Computed values

According to TASK, Hf substituting for Zr in a sheet of ZrSe2I2 (16.7% Hf) has an electron affinity of 4.06 eV.

According to r2SCAN meta-GGA, TiW₂NbO₈ [Pmmm] has a density of states within about 0.4 eV of the Fermi level of 0.474 states/eV per atom.

At the revTPSS level, Li2Al2SeS3 [C2] shows a mean electron mass of 0.42 m_e.

According to rVV10, Na₂ReI₆ [P-31m] (remark: not the ground state) has an elastic constant C44 of 2.53 GPa, a highest zone-centre vibration of the computed cell of 164.2 cm⁻¹, a largest spin moment on one atom of 2.196 μB and a Poisson's ratio (Hill average) of 0.330.

According to HSE06 hybrid DFT, a F_O center in CsRb₂IrO₄ [I-4m2] (site fraction 1/16) has a computed gap between filled and empty levels of 1.225 eV, a net spin moment of the cell of 7 μB and a largest spin moment on one atom of 0.805 μB.

According to DFT (PBEsol), a Hᵢ (q = 0) center in Sr₂Ir₃CuGa₄ [P-4m2] (periodic cell with 30 atoms) has a density of states within about 0.4 eV of the Fermi level of 0.457 states/eV per atom.

According to r2SCAN meta-GGA, a Sb_Al (q = 0) center (next to 4 As) in ordered Ga₀.₅Al₀.₅As₀.₅Sb₀.₅ [P-4m2] (periodic cell with 32 atoms) has a mean outward shift of the defect site's first shell of neighbours of 0.241 Å and a largest shift of a host atom of 0.241 Å.

At the HSE03 level, Hf₄CrN₄ [I4/m] shows a net moment of 0.21 μB/atom.

According to HSE06 hybrid DFT, a Fe_Ir center (13-fold site) in Ti₂Ir₆B [P4/mmm] (site fraction 1/24) has a density of states within about 0.4 eV of the Fermi level of 0.258 states/eV per atom, a spin polarisation near the Fermi level of 2.62 %, a net spin moment of the cell of 1.572 μB and a largest spin moment on one atom of 2.540 μB.

At the v2-sregTM level, ordered In₀.₁Ga₀.₁Al₀.₈P₀.₈Sb₀.₂ [C2] shows a mean electron mass of 0.40 m_e.

According to DFT (PBEsol), a (101) thin film of TiAg (~14 Å thick, outermost Ag replaced by Au) has a mean distance to the nearest neighbour of 2.780 Å, a height between the outermost atoms of 12.79 Å and a distance from a replaced site to the nearest atom of the rest of the film of 2.722 Å.

At the r2SCAN+D3(BJ) level, an Agᵢ (q = 0) center in Ag₄Cu₃ [R3m] (Ag-rich case, periodic cell with 28 atoms) (remark: doubtful: it includes the strain energy of another functional's geometry) shows a defect formation energy of 1.47 eV.

According to TASK, SnGeSi₅C [I-4] has a mean electron mass of 0.25 m_e.

At the DFT (PBEsol) level, W₅Ag₂(110) [C2/m] (slab thickness = 8.7 Å) shows a surface energy of 2.86 J/m2.

According to PET-OMat-S (machine-learned potential), B19 MoRh(100) (slab thickness = 6.6 Å) has a surface energy of 2.31 J/m2.

At the DFT (PBEsol) level, CsErS₂(11-20) [R-3m] (slab thickness = 4.0 Å) shows a mean distance to the nearest neighbour of 2.798 Å, a distance between the film's outermost nuclei of 2.784 Å and a shortest distance between two atoms of 2.566 Å.

According to r2SCAN meta-GGA, LaY₄As₅ [C2/m] has a lattice constant a of 13.84 Å, a lattice constant b of 4.173 Å, a lattice constant c of 10.23 Å, a density of 5.616 g/cm³, a mean distance to the nearest neighbour of 2.918 Å and a β of the conventional cell of 119.5 °.

At the mBEEF level, a Cd_Ag center (next to 8 Ca) in Ca₆IrAg₅ [C2/m] (site fraction 1/15) (remark: doubtful: it includes the strain energy of another functional's geometry) shows a substitution energy of 0.15 eV.

At the r2SCAN meta-GGA level, the (110) surface of Ta2CN [Cmc21] (12.4 Å film) shows a mean distance to the nearest neighbour of 2.166 Å, a distance between the film's outermost nuclei of 11.28 Å and a shortest distance between two atoms of 2.042 Å.

At the DFT (PBEsol) level, a neutral Ac vacancy in Na2AcYS4 [P2/m] (32-atom cell, from the pure elements) shows a defect formation energy of 9.55 eV.

According to r2SCAN meta-GGA, Cr₃Pd [Pm-3n] has a volume of 12.3 Å³/atom.

According to DFT (PBEsol), ordered Hf₀.₂Zr₀.₄Ti₀.₄N [Immm] has a computed band gap of 0.00 eV.

According to r2SCAN+D3(BJ)-ATM, RaBe₂P₂(100) [I4/mmm] (slab thickness = 5.6 Å) has a surface energy of 1.08 J/m2.

According to HSE06 hybrid DFT, Ca₃Ag₈ [Im-3m] has a computed gap between filled and empty levels of 0.000 eV.

At the HSE06 hybrid DFT level, Ca6VS8 [Fm-3m] shows a largest spin moment on one atom of 1.138 μB.

At the r2SCAN meta-GGA level, a neutral Sn vacancy (9-fold site) in Ti5Sn4 [P63/mcm] (36-atom cell) shows a mean outward shift of the defect site's first shell of neighbours of -0.058 Å and a largest shift of a host atom of 0.335 Å.

At the r2SCAN meta-GGA level, a neutral Zn vacancy (4-fold site) in BaZn3Ga [I4mm] (25-atom cell) shows a mean outward shift of the defect site's first shell of neighbours of 0.069 Å and a largest shift of a host atom of 0.300 Å.

According to MACE-MPA-0 (machine-learned potential), Ca₃Ni₂Ga₃ [C2/m] (remark: without LO-TO splitting) has a top optical phonon of 254 cm-1.

According to MS1, a neutral Sn vacancy in Mg3Ag3Sn [P63/m] (28-atom cell, from the pure elements) (remark: doubtful: it includes the strain energy of another functional's geometry) has a defect formation energy of 1.26 eV.

According to DFT (PBEsol), a Br_I center in AgCu₂I₄ [I-4] (site fraction 1/20) has a density of states within about 0.4 eV of the Fermi level of 0.697 states/eV per atom.

According to PBEsol+D3, CdIn₂GeAs₄(100) [I-42m] (slab thickness = 6.0 Å) has a computed smallest direct gap of 0.724 eV.

According to r2SCAN meta-GGA, Y₆GaAs₂(10-10) [P-62m] (slab thickness = 6.8 Å) has a mean distance to the nearest neighbour of 2.911 Å, a distance between the film's outermost nuclei of 5.292 Å and a shortest distance between two atoms of 2.880 Å.